Computed values

Q: What does r²SCAN give for tetragonal Ir1 Pt9 Rh2 (#123)?
A: The C11 is 352 GPa, the C12 is 219 GPa, the C13 is 222 GPa, the C33 is 352 GPa, the C44 is 102 GPa and the C66 is 104 GPa.

Q: What does r²SCAN give for tetragonal C5 Ta1 Ti4 (#87)?
A: The C11 is 566 GPa, the C12 is 137 GPa, the C13 is 132 GPa, the C33 is 579 GPa, the C44 is 206 GPa and the C66 is 210 GPa.

Task: estimate the r²SCAN result for AgAlGeO4 (I-4).
Answer: C16 2.4 GPa

Task: estimate the r²SCAN+rVV10 result for rhombohedral In2 Mn1 S2 Se2 (#160).
Answer: C11 87.1 GPa, C12 48.6 GPa, C13 42.9 GPa, C33 50.5 GPa, C44 13.9 GPa and C14 -5.2 GPa

Q: What does r²SCAN+rVV10 give for Rb2TlCl3 (Immm)?
A: The C44 is 3.4 GPa, the C55 is 21.9 GPa and the C66 is 3.5 GPa.

Q: What does r²SCAN give for monoclinic Bi7 F11 O5 (#5)?
A: The C11 is 118 GPa, the C12 is 42.9 GPa, the C13 is 43.5 GPa, the C22 is 85.9 GPa, the C23 is 38.0 GPa and the C33 is 147 GPa.

Task: estimate the r²SCAN result for monoclinic In5 Mg4 Zn2 (#10).
Answer: C46 0.3 GPa

Q: What does r²SCAN give for hexagonal Ba3 Ir2 Lu1 O9 (#194)?
A: The C11 is 208 GPa, the C12 is 96.6 GPa, the C13 is 92.9 GPa, the C33 is 262 GPa and the C44 is 43.2 GPa.

Task: estimate the r²SCAN result for Sc2Rh5Ge (Pbam).
Answer: C44 106 GPa, C55 110 GPa and C66 64.4 GPa

Task: estimate the r²SCAN+rVV10 result for monoclinic C7H6N2O8 (#5).
Answer: C46 0.9 GPa

Task: estimate the r²SCAN result for tetragonal Ga1 Ir1 Sn1 (#139).
Answer: C11 205 GPa, C12 105 GPa, C13 85.2 GPa, C33 260 GPa, C44 39.4 GPa and C66 36.5 GPa

Task: estimate the r²SCAN result for rhombohedral Ba1 In1 Pt2 (#166).
Answer: C11 133 GPa, C12 70.1 GPa, C13 27.2 GPa, C33 90.2 GPa, C44 17.2 GPa and C14 -0.7 GPa